Simulation summary

Formula & Case & Method & Remark & ²⁷Al nuclear quadrupole coupling constant (NQCC) [MHz] \\
\hline
aluminum nitride & Zr-Y pair (Zr$_{Al}$–Y$_{Al}$), charge -1, spin 1, about Cs symmetry, nucleus: Al with 4 N at 1.83 to 1.90 Å, 3.2 Å from the atom with the most spin, mean of 2 alike & PBEsol on HSE06 geometries & sensitive to the k-mesh; the sign means little, as η is near 1 & -2.94 \\